Simulation summary

At the r2SCAN+rVV10 with HSE06 band edges level, the Sr3As4 (110) (Fdd2)/ZnTe (100) (F-43m) heterojunction shows a valence offset (film less substrate) of -0.48 eV and a conduction offset (film less substrate) of -1.38 eV.
According to a dielectric-dependent hybrid+SOC, Sr0.5Pb0.5Sn0.5Ti0.5O3/BiScO3 on PbTiO3(001) (remark: this method failed a lab check: barrier for electrons) has an electron barrier from the first layer into the second of 0.016 eV.
According to r2SCAN with HSE06 band edges, the interface between PtSi and GaP (110) (remark: this method failed a lab check: a barrier's change between two contacts on one III–V crystal; this method failed a lab check: a barrier's change between two nitrides or other such compounds on Si or Ge) has an electron barrier of 1.53 eV and a hole barrier of 0.71 eV.
According to r2SCAN+rVV10 with HSE06 band edges, the YScO3 (001) (Pnma)/SnO2 (100) (P4_2/mnm) heterojunction has a valence offset (film less substrate) of -0.17 eV and a conduction offset (film less substrate) of 3.28 eV.